{"formula": "Ni₂ZnSe₄", "sg": "I4₁/amd", "xc": "rev-vdW-DF2", "density of states within about 0.4 eV of the Fermi energy [states/eV per atom]": 0.624}
{"formula": "Li2PbSnS2Se2", "sg": "C2", "case": "neutral H interstitial, 32-atom cell", "xc": "DFT-HSE06", "computed largest eigenvalue gap in the neighborhood of the Fermi level [eV]": 1.897, "computed energy separation between the highest filled and lowest empty states [eV]": 0.000}